First-principles data

cyclo[C(CH2CH3)(SiH2)CHCHCHCH] adsorbed on Si-terminated CoSi2(111) by rev-vdW-DF2 -> adsorbate net charge from Bader charge analysis -0.39 e, adsorbate-induced work function change, one adsorbate per 1.12 nm² -0.84 eV, wavenumber of the stiffest harmonic adsorbate mode 3104 1/cm
reaction of the OH⁻ ion with SiH(GeH3)F-H (a cluster model of SiGe) in water that breaks the Si-H bond, 3 further explicit waters, etchant at 1 mol/L, associative path by DLPNO-CCSD(T)/CBS//B3LYP-D4 plus ωB97M-V/SMD solvation (remark: this method missed its lab check; no saddle was found, so a constrained structure stands in for it; in ωB97M-V/SMD it lies below a neighboring minimum, so is no barrier from that side) -> Gibbs free energy of the first transition state (Si-O bond formation and H transfer) relative to the separated reactants at 25 °C 32.3 kJ mol⁻¹
WSi2, [1-11]-oriented step edge on the (110) face, C11b structure, unreconstructed, one layer high, from the vicinal (3 2 -1) surface with terraces 9.8 Å wide, third lowest-energy edge termination in PBEsol at midway chemical potentials, whose least coordinated atom is W with 5 neighbours, with 1 fewer Si atom per period than the crystal and its terraces would have by r2SCAN+rVV10 on rescaled PBEsol geometries (remark: such dipoles came out smaller than the few measured ones) -> step dipole moment per repeat unit (positive when it reduces the work function) 0.317 D
aqueous oxidation of the Si-Si bond of Si(OH)-Si across the dimer of a nine-atom cage cut from Si(100) and capped with H (a cluster model of silicon) by H2O2, 3 further explicit waters, etchant at 1 mol/L, multistep oxidation by ωB97M-V/SMD//B3LYP-D4 (remark: this method missed its lab check) -> free energy of activation ΔG_act (25 °C, max. rise from reactants or any prior minimum) 92.3 kJ mol⁻¹, log10 of the reaction rate per bond in 1/s from the Eyring equation at 25 °C with 1 M etchant -3.4, base-10 logarithm of the second-order rate constant per bond in L/(mol·s) from the Eyring equation at 25 °C and infinite dilution -3.4
Heusler Ni2ZnGe, r2SCAN structure by LAK -> average Fermi velocity 7.15 ×10⁵ m/s
Mg [I4/mmm] by RPBE (remark: not checked against measurements; the lattice has imaginary phonons at 295 K in one or more functionals) -> (ρ₀λ)_a, constant mean free path 8.40 ×10⁻¹⁶ Ω m², ρ₀λ product along c (constant mean free path approximation) 9.05 ×10⁻¹⁶ Ω m², direction-averaged ρ₀λ product (constant mean free path approximation) 8.60 ×10⁻¹⁶ Ω m²
α-cristobalite SiO2(101) slab with single (Q3) silanols at a coverage of 4.9 nm⁻², C atom (in C4H10AlO4; bonded to 3 H and C; one of 2 alike) of the adsorbed product of the step O-AlMe(OiPr)* + O3 → O-AlMe(OCMe2-OOOH)* (earlier: AlMe2(OiPr) monomer binds at O-H and loses Me as CH4), coverage 0.61 per nm² by r2SCAN on r2SCAN+rVV10 geometries (remark: the product may have lower forms) -> net Bader charge of the carbon atom in the ground state 0.01 e, QTAIM charge of C in the presence of the core hole, including the hole's charge -1.10 e, Bader electrons gained by the adsorbate upon core-hole creation (overestimates the charge transfer) 0.07
polar Pca2₁ phase of ZrO2 with 3.12 cat.% Ca and 6.25 cat.% Ta, stress-free, one quasi-random Zr29Ta2CaO64 cell, uniform polarization reversal with oxygen crossing the cation planes, through Pbcm by r2SCAN+rVV10 -> saddle-point volume per cation site 33.05 Å³, theoretical energy band gap (at the transition state) 4.15 eV